Computed values

MgBa₂F₆ in I4/mmm, #139 ((001) plane strained biaxially by +0.75%) was studied in PET-MAD-S 1.6+D3(BJ) (machine-learned potential), where its cell volume per atom equals 14.7 A^3/atom.
Within HSEsol, Na2WOCl5 in I4mm is found to have a cell volume per atom of 25.1 A^3/atom.